FeTiAsSe2 [Pm]
functional: r²SCAN+rVV10
volumetric mass density: 5.90 g/cm^3
ΔE vs. competing phases: 88 meV/atom
cohesive energy (E_coh): 4.41 eV/atom
DOS(EF): 0.43 per eV per atom

TaMoMn4 [P63mc], double counting: fixed, bands: pbesol, kelvin: 600
functional: PBEsol+DMFT at 600 K with a fixed double counting, paramagnetic
paramagnetic DMFT band gap: 0.0 eV
DMFT mass enhancement: 1.91
linear specific-heat coefficient γ (DMFT, per f.u.): 51.8 mJ/(mol K²)
largest persistent on-site moment along one axis in the paramagnetic DMFT solution: 1.07 μ_B
largest instantaneous local magnetic moment along one axis from DMFT: 2.34 μ_B